Calculated properties

[r2SCAN] Rh2CuAl3 (P4/mmm): phonon resistivity ρ_ph perpendicular to c at room temperature = 6.596 μΩ cm, phonon-limited electrical resistivity ρ_c at room temperature = 5.974 μΩ cm, e-ph coupling constant = 0.154, conduction-electron mean free path at room temperature = 35.62 nm
[PBEsol] Rh3Pt (No. 139): phonon resistivity ρ_ph perpendicular to c at room temperature = 5.489 μΩ cm, phonon-limited electrical resistivity ρ_c at room temperature = 6.138 μΩ cm, e-ph coupling constant = 0.374, conduction-electron mean free path at room temperature = 7.091 nm
[r2SCAN] MgTaAu2 (No. 139), on the lattice of MgTaIr2: phonon resistivity ρ_ph perpendicular to c at room temperature = 20.77 μΩ cm, phonon-limited electrical resistivity ρ_c at room temperature = 33.93 μΩ cm, e-ph coupling constant = 0.570, conduction-electron mean free path at room temperature = 4.950 nm
[r2SCAN] TiHf2B6 (No. 191), on the lattice of ScHf2B6: phonon resistivity ρ_ph perpendicular to c at room temperature = 6.813 μΩ cm, phonon-limited electrical resistivity ρ_c at room temperature = 8.160 μΩ cm, e-ph coupling constant = 0.137, conduction-electron mean free path at room temperature = 33.54 nm
[r2SCAN] trigonal barium silicide (No. 164): phonon resistivity ρ_ph perpendicular to c at room temperature = 27.68 μΩ cm, phonon-limited electrical resistivity ρ_c at room temperature = 48.34 μΩ cm, e-ph coupling constant = 0.348, conduction-electron mean free path at room temperature = 9.123 nm
[r2SCAN] YNbGa (No. 129), on the lattice of YNbSi: phonon resistivity ρ_ph perpendicular to c at room temperature = 19.93 μΩ cm, phonon-limited electrical resistivity ρ_c at room temperature = 73.65 μΩ cm, e-ph coupling constant = 0.329, conduction-electron mean free path at room temperature = 7.087 nm
[r2SCAN] Sc2TeS (No. 194), -2.4% biaxial strain in the (0001) plane: phonon resistivity ρ_ph perpendicular to c at room temperature = 22.58 μΩ cm, phonon-limited electrical resistivity ρ_c at room temperature = 42.77 μΩ cm, e-ph coupling constant = 0.128, conduction-electron mean free path at room temperature = 15.99 nm
[PBEsol] TiAu2Zn (No. 139), on the lattice of TiPd2Zn: phonon resistivity ρ_ph perpendicular to c at room temperature = 25.47 μΩ cm, phonon-limited electrical resistivity ρ_c at room temperature = 32.78 μΩ cm, e-ph coupling constant = 0.371, conduction-electron mean free path at room temperature = 5.055 nm
[r2SCAN] TaTiVN3 (No. 174): phonon resistivity ρ_ph perpendicular to c at room temperature = 41.83 μΩ cm, phonon-limited electrical resistivity ρ_c at room temperature = 22.91 μΩ cm, e-ph coupling constant = 0.323, conduction-electron mean free path at room temperature = 7.225 nm
[r2SCAN] MgLaZnIn2 (No. 107): phonon resistivity ρ_ph perpendicular to c at room temperature = 17.13 μΩ cm, phonon-limited electrical resistivity ρ_c at room temperature = 50.30 μΩ cm, e-ph coupling constant = 0.307, conduction-electron mean free path at room temperature = 11.13 nm
[PBEsol] RhPd (P-6m2): phonon resistivity ρ_ph perpendicular to c at room temperature = 19.22 μΩ cm, phonon-limited electrical resistivity ρ_c at room temperature = 16.53 μΩ cm, e-ph coupling constant = 0.585, conduction-electron mean free path at room temperature = 3.080 nm
[r2SCAN] Y3C (No. 167) (remark: doubtful): phonon resistivity ρ_ph perpendicular to c at room temperature = 264.2 μΩ cm, phonon-limited electrical resistivity ρ_c at room temperature = 289.7 μΩ cm, e-ph coupling constant = 1.024, conduction-electron mean free path at room temperature = 0.852 nm
[PBEsol] elemental tantalum (No. 229), -1% uniaxial strain along [001]: phonon resistivity ρ_ph perpendicular to c at room temperature = 12.62 μΩ cm, phonon-limited electrical resistivity ρ_c at room temperature = 12.22 μΩ cm, e-ph coupling constant = 0.947, conduction-electron mean free path at room temperature = 3.667 nm [observed: unstrained Ta (Im-3m): electron–phonon coupling constant = 0.68 (tunnelling); unstrained Ta (bcc, Im-3m): resistivity = 12.4 μΩ cm (293 K), resistivity = 12.5 μΩ cm (298 K)]
[r2SCAN] RhPdZnGa (No. 99): phonon resistivity ρ_ph perpendicular to c at room temperature = 8.348 μΩ cm, phonon-limited electrical resistivity ρ_c at room temperature = 10.46 μΩ cm, e-ph coupling constant = 0.239, conduction-electron mean free path at room temperature = 20.08 nm
[r2SCAN] LaCuGe2Si (No. 107): phonon resistivity ρ_ph perpendicular to c at room temperature = 14.23 μΩ cm, phonon-limited electrical resistivity ρ_c at room temperature = 67.03 μΩ cm, e-ph coupling constant = 0.536, conduction-electron mean free path at room temperature = 7.940 nm
[r2SCAN] BaZn2Ni (No. 166): phonon resistivity ρ_ph perpendicular to c at room temperature = 25.72 μΩ cm, phonon-limited electrical resistivity ρ_c at room temperature = 128.4 μΩ cm, e-ph coupling constant = 0.688, conduction-electron mean free path at room temperature = 4.521 nm
[r2SCAN] TaWIr6 (P-6m2): phonon resistivity ρ_ph perpendicular to c at room temperature = 16.80 μΩ cm, phonon-limited electrical resistivity ρ_c at room temperature = 11.55 μΩ cm, e-ph coupling constant = 0.285, conduction-electron mean free path at room temperature = 11.59 nm
[r2SCAN] Ti6InSi (No. 187): phonon resistivity ρ_ph perpendicular to c at room temperature = 162.9 μΩ cm, phonon-limited electrical resistivity ρ_c at room temperature = 82.28 μΩ cm, e-ph coupling constant = 0.684, conduction-electron mean free path at room temperature = 2.086 nm
[r2SCAN] HfZr4TaN6 (No. 156): phonon resistivity ρ_ph perpendicular to c at room temperature = 76.14 μΩ cm, phonon-limited electrical resistivity ρ_c at room temperature = 21.38 μΩ cm, e-ph coupling constant = 0.627, conduction-electron mean free path at room temperature = 4.778 nm
[PBEsol] osbornite (titanium(III) nitride), +1.2% biaxial strain in the (111) plane: phonon resistivity ρ_ph perpendicular to c at room temperature = 15.64 μΩ cm, phonon-limited electrical resistivity ρ_c at room temperature = 14.87 μΩ cm, e-ph coupling constant = 0.701, conduction-electron mean free path at room temperature = 4.041 nm [observed: unstrained TiN (Fm-3m): resistivity = 21.7 μΩ cm (bulk); unstrained TiN (rock-salt, Fm-3m): resistivity = 25 μΩ cm]
[r2SCAN] Y3RhIn2Al3 (No. 189): phonon resistivity ρ_ph perpendicular to c at room temperature = 25.32 μΩ cm, phonon-limited electrical resistivity ρ_c at room temperature = 26.08 μΩ cm, e-ph coupling constant = 0.194, conduction-electron mean free path at room temperature = 11.50 nm
[r2SCAN] Y3RuAl3Sn2 (No. 189), on the lattice of Sc3RuAl3Sn2: phonon resistivity ρ_ph perpendicular to c at room temperature = 69.75 μΩ cm, phonon-limited electrical resistivity ρ_c at room temperature = 46.46 μΩ cm, e-ph coupling constant = 0.293, conduction-electron mean free path at room temperature = 6.817 nm
[PBEsol] Rh2Cu (No. 139): phonon resistivity ρ_ph perpendicular to c at room temperature = 12.80 μΩ cm, phonon-limited electrical resistivity ρ_c at room temperature = 12.61 μΩ cm, e-ph coupling constant = 0.430, conduction-electron mean free path at room temperature = 4.830 nm
[r2SCAN] Ti5VAl2C4 (P-3m1): phonon resistivity ρ_ph perpendicular to c at room temperature = 16.76 μΩ cm, phonon-limited electrical resistivity ρ_c at room temperature = 51.84 μΩ cm, e-ph coupling constant = 0.198, conduction-electron mean free path at room temperature = 10.66 nm
[r2SCAN] HfNi2Si2 (No. 139), +2% uniaxial strain along [001]: phonon resistivity ρ_ph perpendicular to c at room temperature = 15.84 μΩ cm, phonon-limited electrical resistivity ρ_c at room temperature = 8.304 μΩ cm, e-ph coupling constant = 0.287, conduction-electron mean free path at room temperature = 8.933 nm
[r2SCAN] Sc3RuCu2 (P4/mmm): phonon resistivity ρ_ph perpendicular to c at room temperature = 16.66 μΩ cm, phonon-limited electrical resistivity ρ_c at room temperature = 11.89 μΩ cm, e-ph coupling constant = 0.331, conduction-electron mean free path at room temperature = 7.144 nm
[r2SCAN] In3Sb2 (No. 164) (remark: doubtful): phonon resistivity ρ_ph perpendicular to c at room temperature = 51.81 μΩ cm, phonon-limited electrical resistivity ρ_c at room temperature = 84.17 μΩ cm, e-ph coupling constant = 0.850, conduction-electron mean free path at room temperature = 4.064 nm
[r2SCAN] RuPt2Li (P4/mmm), on the lattice of RuPt2Au: phonon resistivity ρ_ph perpendicular to c at room temperature = 12.65 μΩ cm, phonon-limited electrical resistivity ρ_c at room temperature = 54.37 μΩ cm, e-ph coupling constant = 0.527, conduction-electron mean free path at room temperature = 5.059 nm
[r2SCAN] TaHfCN (No. 160) (remark: doubtful): phonon resistivity ρ_ph perpendicular to c at room temperature = 20.85 μΩ cm
[r2SCAN] HfNi2P2 (No. 164): phonon resistivity ρ_ph perpendicular to c at room temperature = 22.51 μΩ cm, phonon-limited electrical resistivity ρ_c at room temperature = 20.85 μΩ cm, e-ph coupling constant = 0.559, conduction-electron mean free path at room temperature = 4.318 nm
[r2SCAN] palladium (No. 225), +0.8% uniaxial strain along [111]: phonon resistivity ρ_ph perpendicular to c at room temperature = 9.461 μΩ cm, phonon-limited electrical resistivity ρ_c at room temperature = 9.767 μΩ cm, e-ph coupling constant = 0.387, conduction-electron mean free path at room temperature = 7.733 nm [observed: unstrained Pd (Fm-3m): resistivity = 10.8 μΩ cm (bulk value), resistivity = 10.8 μΩ cm (293 K)]
[r2SCAN] NbO-type tungsten mononitride, -1% biaxial strain in the (001) plane: phonon resistivity ρ_ph perpendicular to c at room temperature = 17.76 μΩ cm, phonon-limited electrical resistivity ρ_c at room temperature = 18.20 μΩ cm, e-ph coupling constant = 0.538, conduction-electron mean free path at room temperature = 6.912 nm